Crystal & System & Theory & Remark & C_Q(⁶⁷Zn) [MHz] & Asymmetry parameter of the nuclear quadrupole interaction \\
\hline
amorphous InGaZnO4 & Zn atom (bonded to 5 O; 3.69 Å from the defect) at interstitial H (charge -1; as H on metal; nearest metals In at 1.9 Å, Ga at 2.0 Å, Zn at 2.6 Å, Ga at 3.1 Å and Zn at 3.4 Å) & DFT-r2SCAN & such values missed their lab check; a learned potential made the glass; usually not the lowest form at this charge; the sign means little, as η is near 1 & 18.2 & 0.92 \\